Simulation summary

Within optB86b-vdW, WSSe (S-W-Se upward) sliding atop WSSe (Se-W-S upward) from AbA BcB to AbA CaC stacking (compressive normal stress of 1 GPa across the layers, letters run bottom to top, capital letters denote anions) (remark: not checked against measurements; sensitive to the choice of valence shells) is found to have a barrier height along the sliding path of 22.17 meV per unit cell, an E_barrier/A for interlayer sliding of 2.452 meV Å⁻² and a theoretical shear strength for interlayer slip of 664 MPa.